crystal & space group & case & theory & remark & result & experimental value \\
\hline
ordered Ge2.5Si0.5N4 & F-43m, no. 216 & -2% biaxial strain in the (001) plane & DFT-PBEsol & doubtful & strain energy Es 11.42 meV atom⁻¹ & - \\
CsCl-type HgMn & - & -1.5% biaxial strain in the (111) plane & DFT-PBE & - & density of states within about 0.4 eV of the Fermi energy 0.604 states/eV per atom; largest on-site spin moment 3.778 Bohr magnetons; strain energy Es 4.683 meV atom⁻¹; average in-plane stress (tensile positive) -2.698 GPa & unstrained HgMn (Pm-3m): ordered moment 3.9 μB (for Mn, neutron diffraction) \\
Cd2ZnTe3 & Cm & Cm order & bond-order (force field) & - & GH 18.55 GPa; Young's modulus (Voigt–Reuss–Hill average) 48.38 GPa; highest Γ-point phonon frequency of the simulation cell 225.8 cm⁻¹; configurational energy (Imm2 ordering taken as zero) 3.963 meV atom⁻¹; ν (Hill average) 0.304; vL (polycrystal) 3.347 km s⁻¹ & - \\
Fe2CoIn & P4/mmm & - & PET-OMat-S (machine-learned potential) & - & ΔEf 0.17 eV/atom & - \\
PtSSe & P3m1 & - & PBE+D3(BJ) & - & compression modulus 55 GPa & - \\
AlGaIn2As4 & Pm, no. 6 & - & DFT-PBE & - & ΔEf -0.31 eV/atom & - \\
Ge2Si3C3Sn2 & R3m, no. 160 & - & DFT (LDA) & - & V/N 16.1 Å3/atom & - \\
Pd2CoMn & Pmmm, no. 47 & -0.5% uniaxial strain along [001] & AM05 & - & V/N 13.3 Å3/atom & - \\